Formula  Case  Theory  Remark  Result
S migration toward the interior of molybdenum at its stepped (321) surface  sulfur at 1.8 atoms/nm², surface-to-subsurface, from the lowest-energy surface site to the lowest-energy site 2.15–4.3 Å deep  RPBE on rescaled rev-vdW-DF2 geometries  not checked against measurements; the saddle leads to a state with a displaced host atom  overall barrier (without zero-point energy) 6.54 eV
α-cristobalite SiO2(101) surface with 4.9 single silanol groups/nm²  reaction O-InMe2* + H2O2 → O-InMe(OMe)* + H2O (oxidant's insertion; following O-H* + InMe3 → O-InMe2* + CH4; the grafted In is bonded to one O and one OH of the surface), 1.63 nm² supercell  HSE06-D3(BJ)//r²SCAN+rVV10  not checked against measurements; a higher saddle may lie on the way; other bonds change too; the path ends above the lowest product, and the step's own rise may be far lower  overall barrier (largest rise from any state to a later one, desorption included) 1.55 eV